First-principles data

GeZr2O6 (Immm) | PBE | mean atomic volume: 10.6 Å^3/atom
Si$_{2}$GeO$_{6}$ (C222), biaxially strained by +1.6% in the (001) plane | PBEsol | longest Ge–X distance (X = first-shell neighbor): 1.735 angstrom | strain along the (001) plane normal: -2.038 %
HgAg$_{2}$ (P6$_{3}$/mmc) | PBE | enthalpy of formation: 0.08 eV atom⁻¹
PbHgSe2, sheet | PBEsol+D3 | CBM effective mass: 0.12 m0
Nb$_{2}$TaHfN$_{4}$ (P2/m) | SCAN | mean atomic volume: 10.8 Å^3/atom
InBPSb (Pmm2) | PET-MAD-S 1.6 (machine-learned potential) | mean atomic volume: 21.3 Å^3/atom
ZnTe, +2.4% biaxial strain in (001), no Poisson relaxation | bond-order (force field) | frequency of the lowest Γ-point optical mode (negative values denote imaginary frequencies): 227.0 cm⁻¹
SiC (P3m1), biaxially strained by -0.75% in the (0001) plane | PBE0@PBE | calculated electronic band gap: 3.26 eV; vs expt.: unstrained SiC (α (mainly 6H), P63mc): band gap = 2.86 eV (298 K)
CGeSi$_{10}$ (Cm) | PBE | mean atomic volume: 18.8 Å^3/atom
LiYSi (P$\bar{6}$2m), -3.6% biaxial strain in (0001), no Poisson relaxation | PBEsol (remark: doubtful) | DOS near E$_{F}$ (about ±0.2 eV): 0.110 states/eV per atom
In4Ga2P3As3 (Cm) | PET-OMat-S (machine-learned potential) | incompressibility: 56 GPa
Co$_{2}$CaB$_{2}$O$_{6}$ (I4cm) | PBE+U | magnetic moment: 0.00 Bohr magnetons per atom